Calculated properties

Na3As (sodium arsenide) [Fm-3m, no. 225], -0.5% [110] uniaxial strain by HSE06@PBE -> computed band gap E_g 0.85 eV
WSeTe, two-dimensional crystal, biaxial in-plane strain ε = +0.5% by Stillinger-Weber (force field) -> lowest optical-branch frequency at the BZ center (negative for an imaginary mode) 130.6 cm^-1